Simulation summary

rev-vdW-DF2 predicts that the reaction Al(CH3)2Cl* → Al(CH3)2* + Cl* on Al-terminated θ-CuAl2(001) precovered with 2.2 hfac per nm² (1.83 nm² cell, hfac: hexafluoroacetylacetonate) (remark: this method missed its lab check on clean surfaces' barriers; the layer has a lower arrangement that the search missed; the surface itself rearranges; counts from the reactant's rearranged layer; the top may be too high, as its layer is in a higher form than the reactant's; the search may have missed a lower arrangement of the layer; any barrier to entering the layer is left out) has a transition-state level on the energy profile, with the gas-phase reactant as zero of -0.36 eV.
DFT (r2SCAN) gives a Zn atom (bonded to 4 O at 1.89 to 2.14 Å) in a-In–Ga–Zn–O with cation ratio In:Ga:Zn = 1:1:4 (melt-quench model no. 5, without defects) (remark: such values missed their lab check; a learned potential made the glass) a ⁶⁷Zn C_Q of -29.0 MHz and a quadrupolar asymmetry parameter η_Q of 0.70.